Computed values

Formula	Case	Functional	Remark	Result
cubic boron monoarsenide	Ga_B defect, uncharged	DFT (r2SCAN)	-	on-site IFC of Ga (isotropic) 17.6 eV/Å²
gas-phase reaction Hf(CH3O)(MeCp)2(CH3) + C6H5OH → Hf(OC6H5)(CH3O)(MeCp)2 + CH4	second reactant: a molecular model of a phenolic hydroxyl; surface modeled: an oxidised carbon mask, or a resist	transition-state theory with Eckart tunneling on ωB97M-V//ωB97X-D3(BJ)	not checked against measurements	log10 of the per-collision reaction probability at 100 °C in the high-pressure limit -10.9; log10 of the per-collision reaction probability at 200 °C in the high-pressure limit -10.2; log10 of the per-collision reaction probability at 300 °C in the high-pressure limit -9.7; log10 of the per-collision reaction probability at 400 °C in the high-pressure limit -9.3
InGaZnO4 in the amorphous phase	In atom (bonded to 5 O; 2.72 Å from the defect) at interstitial H (charge -1; as H on metal; nearest metals Zn at 1.6 Å, Zn at 1.8 Å, In at 2.7 Å, In at 2.7 Å and Zn at 3.2 Å)	DFT (r2SCAN)	not checked against measurements; a learned potential made the glass; usually not the lowest form at this charge; includes a lasting rearrangement of the glass; without the cell's charged background, about 0.2 eV higher per unit of positive charge; with the core hole its sign may differ	initial-state ΔBE(In 1s) vs. the In mean in the defect-free film 0.24 eV; defect-induced initial-state shift in the In 1s binding energy of the same atom -0.09 eV
Gd-doped rocksalt Ga0.75Sc0.25N with 8.33% of the cation sites substituted	fully relaxed, single Ga32Sc12Gd4N48 SQS	r2SCAN+rVV10	not checked against measurements	cell length a 4.385 Å
β-trisilicon tetranitride	Rh_i defect, spin magnetic moments of 0 and 1 μB in charge states -1 and -2, respectively	DFT (r2SCAN)	one charge is never the lowest (negative U); from an extrapolated curve; such values missed their lab check	Franck–Condon shift dFC in charge state -2, from the geometry of charge state -1 0.93 eV; SHR in charge state -2, from the geometry of charge state -1 20
the gas-phase dissociation Mo(iPrCp)H → MoH + iPrCp	-	r2SCAN-D4//ωB97X-D3(BJ)	not checked against measurements; a ground state's spin is unsure	bond dissociation energy (BDE) at 0 K 2.76 eV
the gas-phase dissociative ionization e⁻ + AlH(SMe) → Al(SMe) + H⁺ + 2 e⁻	-	B2GP-PLYP-D3(BJ)//ωB97X-D3(BJ)	not checked against measurements	thermochemical onset at 0 K 15.35 eV
gaseous WH2F2	name: difluorodihydridotungsten	PBE0-D3(BJ)//ωB97X-D3(BJ)	not checked against measurements; a ground state's spin is unsure	vertical ionization energy 8.85 eV; first adiabatic ionization energy 8.31 eV; vertical electron affinity 0.67 eV; AEA 0.92 eV; negative-ion vertical detachment energy 1.95 eV